First-principles data

| formula | space group | system | method | remark | result |
|---|---|---|---|---|---|
| F | Cmce | at 2 GPa | r²SCAN+D3(BJ) | - | average volume per atom 11.9 Å³ per atom |
| B6N3As2Sb | Cm | - | SOGGA | - | electronic DOS in a window of about ±0.4 eV centered on the Fermi energy 0.093 states/eV per atom |
| C4H9As7 | P21/m | - | rVV10 | - | density 3.064 g/cm^3; nearest-neighbor distance averaged over all atoms 1.490 Å; a-axis length 9.565 Å; cell parameter along the b axis 5.878 Å; c 11.22 Å; conventional unit-cell parameter β 92.95 degrees |
| Rh4CuZnGa2 | I4mm | - | SOGGA | - | electronic DOS in a window of about ±0.4 eV centered on the Fermi energy 0.629 states/eV per atom |
| UV2O6 | C2/m | - | HSE06 | doubtful | theoretical energy gap 0.00 eV |
| C8H18As2O4 | C2/m | - | rVV10 | without LO-TO splitting | highest Γ-point phonon frequency 3110 1/cm |
| Zn2HgSe3 | P1 | on the lattice of Zn2HgS3 | PBEsol | - | electron band mass 0.50 m₀ |
| Ba2MoAgO6 | C2/m | - | SCAN | - | electronic DOS in a window of about ±0.2 eV centered on the Fermi energy 0.321 states/eV per atom |